Simulation summary

SnGe3Si10 (R3m), Sb substituting for Ge (site 2 of 3), 1 in 9 by r²SCAN => substitutional energy 1.2 eV
CuAlGe (F-43m, cubic) by HSE => calculated band-gap energy 0.0 eV
Rb2AcOsO6 (Fm-3m, cubic), Sr-on-Rb substitution, 1 out of 8 by r²SCAN+SOC => D(E) averaged from about 0.4 eV below to about 0.4 eV above E_F 0.452 states/eV per atom
CaAu4P2 (P4_2/mnm, tetragonal) by MS-B86bl (remark: doubtful: it includes the strain energy of another functional's geometry) => formation energy per atom -0.3 eV/atom
BaMoO4 (C2/c, monoclinic) by r²SCAN => median energy of optical excitations 8.248 eV
RbK2P (Fm-3m), (110) surface, 11.2 Å film by PET-MAD-S 1.6 (machine-learned potential) => γ_surf 0.3 J/m^2
Pb2Sb2O4ICl (Amm2) by GGA-PBEsol => harmonic average of the effective mass of holes over crystal directions 2.057 m_e, Voigt–Reuss–Hill shear modulus 22.81 GPa, VRH Young's modulus 58.59 GPa, maximum zone-centre vibrational frequency of the computational cell 536.3 1/cm, E_mix (ref. PbSbO2I and PbSbO2Cl, both Cmcm) 16.18 meV atom⁻¹, Poisson's ratio (Voigt–Reuss–Hill average) 0.284
Nb3MoRu (C2/c, monoclinic) by r²SCAN => D(E) averaged from about 0.4 eV below to about 0.4 eV above E_F 0.473 states/eV per atom
InGa3AlP5 (P1, triclinic), neutral In vacancy, 40-atom host supercell, chemical potentials taken from the elemental phases by r²SCAN+SOC (remark: doubtful: it includes the strain energy of another functional's geometry) => E_f 4.4 eV
BaIrPtO6 (P312), neutral Pt interstitial, 27-atom cell, from the pure elements by r²SCAN => E_f 0.1 eV
RhMn3Te8, two-dimensional structure by r²SCAN => D(E) averaged from about 0.4 eV below to about 0.4 eV above E_F 0.326 states/eV per atom, spin polarization P close to the Fermi level 32.53 %, maximum spin magnetic moment on a single atom 3.204 Bohr magnetons
Fe2CrMn (Immm, orthorhombic) by AM05 => net spin moment 1.2 μB/atom
Mg5PdAl (P4/mmm), neutral Pd-on-Al antisite, 56-atom cell by r²SCAN => average outward breathing displacement of the defect's nearest neighbours -0.074 Å, maximum atomic displacement in the host lattice 0.142 Å
CoOsF6 (R-3), (11-20) surface, 10.4 Å film by HISS => ionization potential 8.8 eV
V3Ir5 (Amm2, orthorhombic) by r²SCAN => Debye characteristic temperature from elastic data 435.4 K
epsilon-Ag3Sn(100) surface, 9.6 Å thin film by r²SCAN (remark: doubtful) => vacuum work function 4.5 eV